Crystal, Space group, System, Method, Calculated band gap [eV]
Bi3 N8 V3, No. 6, uniaxially strained by -2.4% along [100], DFT (PBE), 0.31